## the reaction Co(Me-amd)2* → Co(CH3NC(CH2)NCH3)(Me-amd)* + H* on Si-terminated CoSi2(111) precovered with 16.1 Si per nm², 1.49 nm² cell, Me-amd: N,N'-dimethylacetamidinate
harmonic transition-state theory on rev-vdW-DF2 results
remark: this method missed its lab check on clean surfaces' barriers; may be too fast, as any rise to the separated fragments isn't counted
log10 of the forward rate constant in s⁻¹ at 200 °C: -1.3
log10 of the forward rate constant in s⁻¹ at 300 °C: 1.0
log10 of the forward rate constant in s⁻¹ at 400 °C: 2.7
log10 of the reactive sticking probability at 300 °C: 0.0

## the reaction NH3* + F* → NH2* + HF* on Al/Cu-terminated η2-CuAl(001) (axes b < c < a)
harmonic transition-state theory on rev-vdW-DF2 results
remark: this method missed its lab check on barriers; a lower minimum lies just before the saddle
log10 of the forward rate constant in site⁻¹ s⁻¹ at 200 °C and unit coverages: -5.7
log10 of the forward rate constant in site⁻¹ s⁻¹ at 300 °C and unit coverages: -2.6
log10 of the forward rate constant in site⁻¹ s⁻¹ at 400 °C and unit coverages: -0.4

## reaction Al(N(CH3)2)(acac)* → Al(N(CH3)2)* + acac* on Al-terminated Ni2Al3(10-11), acac: acetylacetonate
harmonic transition-state theory on r2SCAN+rVV10//rev-vdW-DF2 results
remark: the same calculation in rev-vdW-DF2 missed its lab check on barriers
log10 of the forward rate constant in s⁻¹ at 200 °C: -2.6
log10 of the forward rate constant in s⁻¹ at 300 °C: 0.3
log10 of the forward rate constant in s⁻¹ at 400 °C: 2.3
base-10 logarithm of the per-site reverse rate constant in s⁻¹ at 300 °C and unit coverages: 2.1

## reaction Ru(C6H6)(tmm)* → Ru(tmm)* + C6H6* on Ru(0001) precovered with 10.1 O per nm², 1.59 nm² cell, tmm: trimethylenemethane
harmonic transition-state theory on rev-vdW-DF2 results
remark: this method missed its lab check on clean surfaces' barriers; the path may rise further; only an estimate, as no saddle converged; may be too fast, as any rise to the separated fragments isn't counted
log10 of the forward rate constant in s⁻¹ at 200 °C: 4.9
log10 of the forward rate constant in s⁻¹ at 300 °C: 6.3
log10 of the forward rate constant in s⁻¹ at 400 °C: 7.3
decadic logarithm of the reactive sticking coefficient at 300 °C in the absence of blocking by the layer: -2.4

## SiH(CH3)3(ads) → SiH(CH3)2(ads) + CH3(ads) on F-covered Ir(111), initial F coverage 11.6 atoms nm⁻², surface cell area 1.03 nm²
harmonic transition-state theory on optB88-vdW//rev-vdW-DF2 results
remark: the same calculation in rev-vdW-DF2 missed its lab check on clean surfaces' barriers; an adsorbed state may be short-lived; only an estimate, as no saddle converged; may be too fast, as any rise to the separated fragments isn't counted
log10 of the forward rate constant in s⁻¹ at 200 °C: 2.6
log10 of the forward rate constant in s⁻¹ at 300 °C: 4.1
log10 of the forward rate constant in s⁻¹ at 400 °C: 5.1

## reaction TiBr4* → TiBr3* + Br* on Al-terminated γ-TiAl(110) precovered with 6.6 C2H5 per nm², surface cell area 1.37 nm²
harmonic transition-state theory on optB88-vdW//rev-vdW-DF2 results
remark: the same calculation in rev-vdW-DF2 missed its lab check on clean surfaces' barriers; the surface itself rearranges; the program warned about an electronic state; the barrier may be too high, as the path starts above the reactants' lowest state; the layer rearranges into a higher form than its reference, and a lower one may exist; may include a further rebuilding of the surface; may be too fast, as any rise to the separated fragments isn't counted
log10 of the forward rate constant in s⁻¹ at 200 °C: -9.9
log10 of the forward rate constant in s⁻¹ at 300 °C: -6.0
log10 of the forward rate constant in s⁻¹ at 400 °C: -3.3

## HCOOH* → HCOO* + H* on ethylbenzene-precovered Mo(321) (1.2 molecules/nm²), 1.67 nm² cell, PhEt: ethylbenzene
harmonic transition-state theory on RPBE//rev-vdW-DF2 results
log10 of the forward rate constant in s⁻¹ at 200 °C: 8.0
log10 of the forward rate constant in s⁻¹ at 300 °C: 8.8
log10 of the forward rate constant in s⁻¹ at 400 °C: 9.4
base-10 logarithm of the per-site reverse rate constant in s⁻¹ at 300 °C and unit coverages: -5.7

## reaction AlH3(N(CH3)3)* → AlH3* + N(CH3)3* on Al/Co-terminated CoAl(110) precovered with 3.3 PF3 per nm², surface cell area 0.91 nm²
harmonic transition-state theory on optB88-vdW//rev-vdW-DF2 results
remark: the same calculation in rev-vdW-DF2 missed its lab check on clean surfaces' barriers; no saddle, and the path may rise further; may be too fast, as any rise to the separated fragments isn't counted
log10 of the forward rate constant in s⁻¹ at 200 °C: 4.0
log10 of the forward rate constant in s⁻¹ at 300 °C: 5.9
log10 of the forward rate constant in s⁻¹ at 400 °C: 7.2
decadic logarithm of the reactive sticking coefficient at 300 °C in the absence of blocking by the layer: 0.0

## reaction Rh(CH2CHCHCH2)(Cp)* → Rh(cyclo[CCHCHCHCH])(CH2CHCHCH2)* + H* on Rh(111)
harmonic transition-state theory on r2SCAN+rVV10//rev-vdW-DF2 results
remark: the same calculation in rev-vdW-DF2 missed its lab check on barriers; an adsorbate's ring lies on the surface, and has nearly left its metal; the slab's lower magnetic state isn't used
log10 of the forward rate constant in s⁻¹ at 200 °C: 7.9
log10 of the forward rate constant in s⁻¹ at 300 °C: 8.7
log10 of the forward rate constant in s⁻¹ at 400 °C: 9.3
base-10 logarithm of the per-site reverse rate constant in s⁻¹ at 300 °C and unit coverages: -0.6

## reaction of adsorbed NH3 with adsorbed oxygen to form adsorbed NH2 and adsorbed OH on Al/Cu-terminated θ-CuAl2(101)
harmonic transition-state theory on optB88-vdW//rev-vdW-DF2 results
remark: the same calculation in rev-vdW-DF2 missed its lab check on barriers; the surface itself rearranges
log10 of the forward rate constant in site⁻¹ s⁻¹ at 200 °C and unit coverages: 5.4
log10 of the forward rate constant in site⁻¹ s⁻¹ at 300 °C and unit coverages: 6.5
log10 of the forward rate constant in site⁻¹ s⁻¹ at 400 °C and unit coverages: 7.3
base-10 logarithm of the per-site reverse rate constant in s⁻¹ at 300 °C and unit coverages: 10.4

## reaction Co(tmeda)Cl2* → Co(CH3N(CH2)CH2CH2N(CH3)CH3)Cl2* + H* on Co/Si-terminated CoSi(100) precovered with 6.4 Cl per nm², 1.56 nm² cell, tmeda: tetramethylethylenediamine
harmonic transition-state theory on rev-vdW-DF2 results
remark: this method missed its lab check on clean surfaces' barriers; the barrier may be too low, as DFT didn't follow the whole path; may be too fast, as any rise to the separated fragments isn't counted
log10 of the forward rate constant in s⁻¹ at 200 °C: 1.4
log10 of the forward rate constant in s⁻¹ at 300 °C: 3.5
log10 of the forward rate constant in s⁻¹ at 400 °C: 5.0

## Si2H6* → SiH3SiH2* + H* on F-precovered, Si-terminated Mo3Si(110) (17.7 F/nm²), surface cell area 1.35 nm²
harmonic transition-state theory on RPBE//rev-vdW-DF2 results
remark: the surface itself rearranges; it may split as it lands; the layer rearranges into a higher form than its reference, and a lower one may exist; the reactant is unbound in this method, so this means little
log10 of the forward rate constant in s⁻¹ at 200 °C: -25.0
log10 of the forward rate constant in s⁻¹ at 300 °C: -18.8
log10 of the forward rate constant in s⁻¹ at 400 °C: -14.4

## the reaction NiCp(NO)* → Ni(NO)* + (Cp)* on Ni/Si-terminated NiSi(111) precovered with 4.3 I per nm², 1.16 nm² cell
harmonic transition-state theory on rev-vdW-DF2 results
remark: this method missed its lab check on clean surfaces' barriers; the layer rearranges into a higher form than its reference, and a lower one may exist; the saddle has no imaginary mode on a rigid slab; DFT didn't follow the whole path; the saddle is mainly another motion than the bond's breaking; may be too fast, as any rise to the separated fragments isn't counted; further bonds break past the saddle
log10 of the forward rate constant in s⁻¹ at 200 °C: -4.8
log10 of the forward rate constant in s⁻¹ at 300 °C: -1.7
log10 of the forward rate constant in s⁻¹ at 400 °C: 0.4

## surface reaction Al(CH3)2Cl(ads) → Al(CH3)2(ads) + Cl(ads) on Al/Ni-terminated NiAl(110) initially covered with CH2CHCH2 at 3.2 per nm², surface cell area 0.94 nm²
harmonic transition-state theory on optB88-vdW//rev-vdW-DF2 results
remark: the same calculation in rev-vdW-DF2 missed its lab check on clean surfaces' barriers; the saddle has no imaginary mode on a rigid slab; may be too fast, as any rise to the separated fragments isn't counted
log10 of the forward rate constant in s⁻¹ at 200 °C: 7.1
log10 of the forward rate constant in s⁻¹ at 300 °C: 8.1
log10 of the forward rate constant in s⁻¹ at 400 °C: 8.8
decadic logarithm of the reactive sticking coefficient at 300 °C in the absence of blocking by the layer: -1.3

## dissociation of adsorbed NH2 into NH* and H* on Al-terminated ZrAl3(110) (D0₂₃ structure)
harmonic transition-state theory on rev-vdW-DF2 results
remark: this method missed its lab check on barriers
log10 of the forward rate constant in s⁻¹ at 200 °C: 0.5
log10 of the forward rate constant in s⁻¹ at 300 °C: 2.7
log10 of the forward rate constant in s⁻¹ at 400 °C: 4.3
base-10 logarithm of the per-site reverse rate constant in s⁻¹ at 300 °C and unit coverages: 3.0

## Ru(CO)5(ads) → Ru(CO)4(ads) + CO(ads) on RuAl(100) (Al termination, Ru precoverage 22.3 nm⁻²), surface cell area 1.61 nm²
harmonic transition-state theory on r2SCAN+rVV10//rev-vdW-DF2 results
remark: the same calculation in rev-vdW-DF2 missed its lab check on clean surfaces' barriers; the program warned about an electronic state; an adsorbed state may be short-lived; it may split as it lands; the search may have missed a lower arrangement of the layer; no saddle was found on the path; may be too fast, as any rise to the separated fragments isn't counted
log10 of the forward rate constant in s⁻¹ at 200 °C: 12.3
log10 of the forward rate constant in s⁻¹ at 300 °C: 12.4
log10 of the forward rate constant in s⁻¹ at 400 °C: 12.5